First-principles data

Cs2V3O8 (P4bm) / r²SCAN / altermagnetic (AM) stabilisation energy ΔE = min(E<sub>non</sub>-AM) − min(E<sub>AM</sub>) -1.5 meV per magnetic atom
Fe5Al8 (I-43m) / r²SCAN / altermagnetic (AM) stabilisation energy ΔE = min(E<sub>non</sub>-AM) − min(E<sub>AM</sub>) -136.5 meV per magnetic atom
tetragonal LaCo<sub>9</sub>Si<sub>4</sub> (I4/mcm, No. 140) / r²SCAN / altermagnetic (AM) stabilisation energy ΔE = min(E<sub>non</sub>-AM) − min(E<sub>AM</sub>) -35.5 meV per magnetic atom
orthorhombic Ba<sub>2</sub>CeMnO<sub>5</sub> (Cmc2<sub>1</sub>, No. 36) / r2SCAN+U / altermagnetic (AM) stabilisation energy ΔE = min(E<sub>non</sub>-AM) − min(E<sub>AM</sub>) -24.2 meV per magnetic atom